With binary-encounter-Bethe (BEB) theory on G0W0 levels//ωB97X-D3(BJ), we obtain for gaseous SnF4(AsH3) (name: (arsine)tetrafluorotin) (remark: not checked against measurements) a total electron-impact ionization cross section at 15 eV of 0.311 Å², a total electron-impact ionization cross section at 20 eV of 2.65 Å², a total electron-impact ionization cross section at 30 eV of 6.62 Å², a total electron-impact ionization cross section at 50 eV of 10.5 Å², a total electron-impact ionization cross section at 70 eV of 11.8 Å² and a total electron-impact ionization cross section at 100 eV of 12.1 Å².

With binary-encounter-Bethe (BEB) theory on G0W0 levels//ωB97X-D3(BJ), we obtain for gaseous NCO (name: the neutral radical of the isocyanato ligand) (remark: not checked against measurements) a total electron-impact ionization cross section at 15 eV of 0.191 Å², a total electron-impact ionization cross section at 20 eV of 0.908 Å², a total electron-impact ionization cross section at 30 eV of 2.32 Å², a total electron-impact ionization cross section at 50 eV of 3.77 Å², a total electron-impact ionization cross section at 70 eV of 4.28 Å² and a total electron-impact ionization cross section at 100 eV of 4.41 Å².

With binary-encounter-Bethe (BEB) theory on G0W0 levels//ωB97X-D3(BJ), we obtain for gaseous HfF4(OMe2) (name: (dimethyl ether)tetrafluorohafnium) (remark: not checked against measurements) a total electron-impact ionization cross section at 15 eV of 0.317 Å², a total electron-impact ionization cross section at 20 eV of 3.02 Å², a total electron-impact ionization cross section at 30 eV of 7.92 Å², a total electron-impact ionization cross section at 50 eV of 12.9 Å², a total electron-impact ionization cross section at 70 eV of 14.9 Å² and a total electron-impact ionization cross section at 100 eV of 15.6 Å².